According to HISS, a Hf monovacancy in monoclinic HfO2 (net spin 0 μB at charge -2 and 1 μB at charge -3, in a metastable form at charge -3) (remark: one charge is never the lowest (negative U); a lower electronic state was found; the carrier changes its orbital on the way; one vibration describes it poorly; the host also self-traps holes; such barriers missed their lab check, and real ones can be far lower) has a classical capture barrier from the configuration-coordinate curves (hole capture at charge -3) of 0.54 eV and a Marcus capture barrier (hole capture at charge -3) of 0.11 eV.